Calculated properties

Compound	Symmetry	Case	Method	Result
Na2Bi2O2SSe	P4mm	+1.5% uniaxial strain along [001]	r2SCAN+D4	lowest ω_opt(Γ) (< 0 if imaginary) -33.99 cm⁻¹; mean electronic dielectric constant ε∞ 7.148; direction-averaged n(0) 2.674
ZnCd₄SeTe₄	Imm2, #44	-	hybrid DFT (HSE06)	computed energy band gap 1.45 eV